According to r2SCAN, Au5Ge3F [P-62m] has a density of 13.05 g/cc, an energy above the convex hull of competing phases of 258 meV atom⁻¹, a cohesive energy of 3.40 eV per atom and a DOS at EF of 0.34 per eV per atom.